DFT results

Formula	Symmetry	System	Theory	Remark	Result
AgHS	Aem2	P substituting for S, 1 in 8	LDA	doubtful	cell spin magnetic moment 0.294 Bohr magnetons; maximum local spin moment 0.071 Bohr magnetons
SrMg4AgZn2	R-3m	neutral interstitial Zn (Zn_i), 32-atom cell	BLYP	-	density of states within about 0.4 eV of the Fermi energy 0.425 states/eV per atom
Ti2TaW2Mo4 (001) surface	C2/m	13.4 Å film	HSE06	-	density of states within about 0.2 eV of the Fermi energy 0.692 states/eV per atom
Mg3NbCo8	P3m1	Cu incorporated on the Mg sublattice (Cu_Mg) (next to 12 Co, 3 Mg and 1 Nb), 1 in 9	r2SCAN+rVV10	doubtful: it includes the strain energy of another functional's geometry	energy of substitution 0.5 eV